First-principles data

* fluorinated monoclinic HfO2(-111), with 18.3 F per nm², after adding 6.1 HF per nm², one impact of a neutral 25 eV Ar atom, 0 K slab, normal-incidence trajectory whose line lies 1.12 Å from H 2.2 Å under the top and 0.58 Å from O 2.9 Å under the top, taken at the projectile's force maximum: r²SCAN (remark: not checked against measurements; one trajectory, not a mean) potential energy (relative to the slab at rest and the projectile far away) 7.99 eV
* initially bare W(110) after adding 7.1 Cl per nm², one impact of a neutral 25 eV Ar atom, incident along the normal, aimed at a point 0.1 Å from the highest atom, which is Cl, on a line that passes 0.08 Å from Cl 1.9 Å above the top and 1.30 Å from W 0.1 Å below the top, slab at 0 K, at the moment of the greatest force on the projectile: r²SCAN (remark: not checked against measurements; one trajectory, not a mean) potential energy (relative to the slab at rest and the projectile far away) 12.53 eV
* free monolayer of h-BN, one impact of a neutral 25 eV Kr atom, incident along the normal, on a line that passes 0.71 Å from B at the top and 0.73 Å from N at the top, slab at 0 K, at the moment of the greatest force on the projectile: r²SCAN (remark: not checked against measurements; one trajectory, not a mean) potential energy (relative to the slab at rest and the projectile far away) 9.05 eV
* bare Si0.5Ge0.5(100), with buckled dimers (p(2×2)), one impact of a neutral 50 eV Ar atom, incident at 55° from the normal, on a line that passes 0.66 Å from Si 3.0 Å below the top and 1.91 Å from Si 1.8 Å below the top, slab at 0 K, at the moment of the greatest force on the projectile: PBEsol on r2SCAN geometries (remark: not checked against measurements; one trajectory, not a mean) potential energy (relative to the slab at rest and the projectile far away) 16.24 eV
* dimerized Si(100) (2×1) with a single Br chemisorbed on every dimer atom, one impact of a neutral 75 eV Ar atom, normal incidence, aimed 0.1 Å from the highest atom (Br), path passing 0.10 Å from Br 2.1 Å above the top and 0.70 Å from Si at the top, slab at 0 K, at peak force on the projectile: r²SCAN (remark: not checked against measurements; one trajectory, not a mean) potential energy (relative to the slab at rest and the projectile far away) 52.17 eV
* clean MgO(100) surface, one impact of a neutral 25 eV Ar atom, incident along the normal, on a line that passes 1.09 Å from O at the top and 1.11 Å from Mg at the top, slab at 0 K, at the moment of the greatest force on the projectile: PBEsol on r2SCAN geometries (remark: not checked against measurements; one trajectory, not a mean) potential energy (relative to the slab at rest and the projectile far away) 10.84 eV
* single layer of WSe2, one impact of a neutral 25 eV Ar atom, at normal incidence, lateral offsets 0.51 Å from Se at the top and 1.48 Å from W 1.7 Å down from the top, surface at 0 K, at F_max on the projectile: r2SCAN+rVV10 on r2SCAN geometries (remark: not checked against measurements; one trajectory, not a mean) potential energy (relative to the slab at rest and the projectile far away) 15.68 eV
* bare (0001) surface of α-quartz SiO2, closed by siloxane bridges, one impact of a neutral 25 eV Ne atom, incident along the normal, aimed at a point 0.1 Å from the highest Si atom, on a line that passes 1.57 Å from O at the top and 1.51 Å from O 0.1 Å below the top, slab at 0 K, at the moment of the greatest force on the projectile: RPBE on r2SCAN geometries (remark: not checked against measurements; one trajectory, not a mean) potential energy (relative to the slab at rest and the projectile far away) 19.41 eV
* free sheet of graphene, one impact of a neutral 25 eV Ar atom, incident along the normal, aimed at a point 0.1 Å from the highest C atom, on a line that passes 0.10 Å from C at the top and 1.36 Å from C at the top, slab at 0 K, at the moment of the greatest force on the projectile: r2SCAN+rVV10 on r2SCAN geometries (remark: not checked against measurements; one trajectory, not a mean) potential energy (relative to the slab at rest and the projectile far away) 12.33 eV
* β-Si3N4(0001), bare and reconstructed, one impact of a neutral 15 eV Ar atom, perpendicular incidence, impact site 0.1 Å from the centre of the largest hollow among the top atoms, path missing N (1.7 Å below the top) by 0.24 Å and Si (1.9 Å below the top) by 1.54 Å, slab temperature 0 K, at the time of peak projectile force: r2SCAN+rVV10 on r2SCAN geometries (remark: not checked against measurements; one trajectory, not a mean) potential energy (relative to the slab at rest and the projectile far away) 6.09 eV
* bare (111) face of Cu, one impact of a neutral 75 eV Ar atom, 0° incidence, aimed 0.1 Å from the midpoint of the widest opening between the uppermost atoms, line of flight 1.36 Å from a top-layer Cu atom and 1.47 Å from a second top-layer Cu atom, T_slab = 0 K, at the force maximum on the projectile: PBEsol on r2SCAN geometries (remark: not checked against measurements; one trajectory, not a mean) potential energy (relative to the slab at rest and the projectile far away) 35.13 eV